Calculated properties

Cr2GaC (P6_3/mmc) by r²SCAN -> spin polarisation of the current, negative for the minority spin 0.00 %, lowest plasma frequency of any direction 1.32 eV, highest plasma frequency of any direction 2.86 eV, resistivity times mean free path 25.5 10⁻¹⁶ Ω m², resistivity times mean free path, along the best axis 19.9 10⁻¹⁶ Ω m², resistivity times mean free path, along the worst axis 58.0 10⁻¹⁶ Ω m²
ordered In0.75Ga0.25P (P-43m) by r²SCAN -> density 4.60 g/cm³, energy above competing phases 19 meV/atom, cohesive energy 3.34 eV/atom
In8S (I4/mmm) by r²SCAN -> width of the hyperbolic range of photon energy 0.00 eV, chroma C* 1, lightness L* 90.4, redness a* 0.00, yellowness b* 1, least plasma energy over polarisations 5.63 eV
B2AsP (I-42d) by Boltzmann equation in r2SCAN+rVV10 -> share of the lattice thermal conductivity that is tunnelling between modes at 300 K by the Boltzmann equation in r2SCAN 0.09 %, ratio of the best direction's lattice thermal conductivity to the worst's at 300 K by the Boltzmann equation in r2SCAN 1.00, lattice thermal conductivity in its worst direction at 300 K by the Boltzmann equation in r2SCAN 268.31 W/(m K), mean width of the phonons, as a share of their frequency, at 300 K by the Boltzmann equation in r2SCAN 0.11 %, mean lattice thermal conductivity at 300 K by the Boltzmann equation in r2SCAN 268.73 W/(m K)